DFT results

According to ωB97M-V//r²SCAN+rVV10, the reaction Zr* + 4 F* + 4 HI(g) → ZrI4(g) + 4 HF(g) at the added Zr atom (originally bonded to 6 F) on β-ZrF4(100) with one added ZrF4 unit (1.54 nm² cell) (remark: r2SCAN+rVV10 missed its lab check on which materials etch) has an overall reaction energy per atom removed of 3.43 eV.
According to rev-vdW-DF2//r²SCAN+rVV10, the reaction Zr* + 4 F* + H2(g) → Zr vacancy + ZrHF3(g) + HF(g) at a top Zr atom (originally bonded to 6 F) on amorphous ZrF4 (1.39 nm² cell) (remark: r2SCAN+rVV10 missed its lab check on which materials etch; one site of one small amorphous model) has an overall reaction energy per atom removed of 4.59 eV.
According to HSE06-D3(BJ)//r²SCAN+rVV10, the reaction Mg* + 2 iPrOH(g) → Mg vacancy holding 2 H + Mg(OiPr)2(g) at a top Mg atom (originally bonded to 5 O) on bare (100) facet of MgO (1.41 nm² cell) (remark: r2SCAN+rVV10 missed its lab check on which materials etch) has an overall reaction energy per atom removed of 3.07 eV.
At the HSE06-D3(BJ)//r²SCAN+rVV10 level, the etch reaction 1/2 Al2O3(s) + 3 HCl(g) + N2H4(g) → AlCl3(N2H4)(g) + 1.5 H2O(g) of bulk Al2O3 in R-3c (remark: only r2SCAN+rVV10 has a lab check's verdict) shows an overall reaction energy per atom removed of -0.19 eV.
According to ωB97M-V//r²SCAN+rVV10, the reaction Al* + 3 F* + 3 C2H6(g) → Al vacancy + Al(C2H5)3(g) + 3 HF(g) at a top Al atom (originally bonded to 5 F) on α-AlF3, (11-20) surface (1.39 nm² cell) (remark: r2SCAN+rVV10 missed its lab check on which materials etch) has an overall reaction energy per atom removed of 10.13 eV.
According to rev-vdW-DF2//r²SCAN+rVV10, the reaction Zr* + 4 F* + pyridine(g) → Zr vacancy + ZrF4(py)(g) (py = pyridine) at a top Zr atom (originally bonded to 6 F; already out on the surface, 6.4 Å from its lattice site) on fluorinated monoclinic ZrO2(-111), with 18.0 F per nm² (in a rebuilt form of the surface, 1.33 nm² cell) (remark: not checked against measurements; the surface has many rebuilt forms, and lower ones may exist; the surface is metastable, as it has a lower form) has an overall reaction energy per atom removed of 1.01 eV.
At the HSE06-D3(BJ)//r²SCAN+rVV10 level, the reaction Pb* + 2 F* + SiH4(g) → Pb vacancy + PbHF(g) + SiH3F(g) at a top Pb atom (originally bonded to 7 F) on beta-PbF2 (111) (1.35 nm² cell) (remark: r2SCAN+rVV10 missed its lab check on which materials etch; may include a rearrangement of the surface; the vacancy's form may be peculiar to r2SCAN+rVV10) shows an overall reaction energy per atom removed of 3.25 eV.
According to HSE06-D3(BJ)//r²SCAN+rVV10, the reaction Mg* + 2 Cl* + CH3SH(g) → Mg vacancy + MgCl(SCH3)(g) + HCl(g) at a top Mg atom (originally bonded to 5 Cl) on MgCl2(10-14) (1.56 nm² cell) (remark: r2SCAN+rVV10 missed its lab check on which materials etch) has an overall reaction energy per atom removed of 4.33 eV.
According to rev-vdW-DF2//r²SCAN+rVV10, the reaction Sn* + 4 F* + 4 HI(g) → Sn vacancy + SnI4(g) + 4 HF(g) at a top Sn atom (originally bonded to 5 O and 1 F) on fluorinated rutile SnO2(110), with 9.3 F per nm² (1.29 nm² cell) (remark: r2SCAN+rVV10 missed its lab check on which materials etch; sensitive to the slab's thickness) has an overall reaction energy per atom removed of 2.14 eV.
According to HSE06-D3(BJ)//r²SCAN+rVV10, the etch reaction ZnF2(s) + 2 H2O(g) → Zn(OH)2(g) + 2 HF(g) of ZnF2 (bulk) in P42/mnm (remark: only r2SCAN+rVV10 has a lab check's verdict) has an overall reaction energy per atom removed of 3.18 eV.
At the r²SCAN+rVV10 level, the etch reaction PdCl2(s) + 2 Hhfac(g) → Pd(hfac)2(g) + 2 HCl(g) of PdCl2 (bulk) in Pnnm shows an overall reaction energy per atom removed of 1.34 eV.
According to ωB97M-V//r²SCAN+rVV10, the reaction Ag* + Cl* + THF(g) → Ag vacancy + AgCl(THF)(g) at a top Ag atom (originally bonded to 4 Cl) on AgCl(100) (1.81 nm² cell) (remark: not checked against measurements; the whole slab distorted, so it may not be the real surface) has an overall reaction energy per atom removed of 2.19 eV.
At the r²SCAN+rVV10 level, the reaction Sn* + 4 F* + 2 CO(g) → Sn vacancy + SnF4(CO)2(g) at a top Sn atom (originally bonded to 6 F) on SnF4(001) slab (1.65 nm² cell) (remark: not checked against measurements) shows an overall reaction energy per atom removed of 3.94 eV.
According to RPBE//r²SCAN+rVV10, the reaction Hf* + 4 F* + 4 HI(g) → Hf vacancy + HfI4(g) + 4 HF(g) at a top Hf atom (originally bonded to 6 F) on amorphous HfOF2 (1.39 nm² cell) (remark: r2SCAN+rVV10 missed its lab check on which materials etch; one site of one small amorphous model) has an overall reaction energy per atom removed of 2.24 eV.
According to RPBE//r²SCAN+rVV10, the etch reaction 1/2 Cr2O3(s) + 3 HCOOH(g) → Cr(HCOO)3(g) + 1.5 H2O(g) of bulk Cr2O3 in R-3c (remark: only r2SCAN+rVV10 has a lab check's verdict; the last uptake includes an O atom's return to its site) has an overall reaction energy per atom removed of 0.24 eV.
According to ωB97M-V//r²SCAN+rVV10, the etch reaction CuCl(s) + TMEDA(g) → CuCl(TMEDA)(g) (TMEDA = tetramethylethylenediamine) of CuCl (bulk) in F-43m (remark: only r2SCAN+rVV10 has a lab check's verdict) has an overall reaction energy per atom removed of 0.27 eV.
At the r²SCAN+rVV10 level, the reaction Ca* + 2 F* + 2 CO(g) → Ca vacancy + CaF2(CO)2(g) at a top Ca atom (originally bonded to 7 F) on CaF2(111) slab (1.52 nm² cell) (remark: not checked against measurements) shows an overall reaction energy per atom removed of 5.78 eV.
At the ωB97M-V//r²SCAN+rVV10 level, the reaction Li* + F* + 2 N2H4(g) → Li vacancy + LiF(N2H4)2(g) at a top Li atom (originally bonded to 5 F) on LiF(100) slab (1.18 nm² cell) (remark: not checked against measurements) shows an overall reaction energy per atom removed of 2.17 eV.
According to ωB97M-V//r²SCAN+rVV10, the reaction La* + 3 Cl* + 2 NMe3(g) → La vacancy + LaCl3(NMe3)2(g) at a top La atom (originally bonded to 8 Cl) on LaCl3(10-10) slab (1.96 nm² cell) (remark: not checked against measurements) has an overall reaction energy per atom removed of 2.66 eV.
At the ωB97M-V//r²SCAN+rVV10 level, the reaction Y* + 3 HCl(g) + 2 N2H4(g) → Y vacancy holding 3 H + YCl3(N2H4)2(g) at a top Y atom (originally bonded to 5 O) on Y2O3 (bixbyite), (111) surface, no adsorbates (1.94 nm² cell) (remark: not checked against measurements) shows an overall reaction energy per atom removed of -3.02 eV.
According to r²SCAN+rVV10, the etch reaction GaF3(s) + Htfac(g) → GaF2(tfac)(g) + HF(g) (tfac = trifluoroacetylacetonate) of GaF3 (bulk) in R-3c has an overall reaction energy per atom removed of 1.99 eV.
According to rev-vdW-DF2//r²SCAN+rVV10, the reaction Sc* + 3 F* + 3 Zn(C2H5)2(g) → Sc vacancy + Sc(C2H5)3(g) + 3 ZnF(C2H5)(g) at a top Sc atom (originally bonded to 5 F) on ScF3(100) at its fivefold site (1.62 nm² cell) (remark: r2SCAN+rVV10 missed its lab check on which materials etch; includes a rearrangement of the surface; the vacancy's form may be peculiar to r2SCAN+rVV10) has an overall reaction energy per atom removed of 9.11 eV.
According to rev-vdW-DF2//r²SCAN+rVV10, the etch reaction NiF2(s) + CH3OH(g) → NiF(OCH3)(g) + HF(g) of NiF2 (bulk) in P42/mnm (remark: only r2SCAN+rVV10 has a lab check's verdict) has an overall reaction energy per atom removed of 2.29 eV.
At the rev-vdW-DF2//r²SCAN+rVV10 level, the reaction Ni* + 3 CO(g) → Ni(CO)3(g) at the added Ni atom (originally bonded to 3 Ni) on Ni(111) carrying one adatom (1.30 nm² cell) (remark: not checked against measurements) shows an overall reaction energy per atom removed of -2.66 eV.